In3P2Sb [I-4m2] (in the In3As2Sb lattice) was studied in PBEsol, where its elastic constant C44 equals 32.04 GPa, its Poisson's ratio (Hill average) equals 0.237, its longitudinal speed of sound in a polycrystal equals 3.922 km/s, its transverse speed of sound in a polycrystal equals 2.304 km/s and its elastic Debye temperature equals 243.9 K.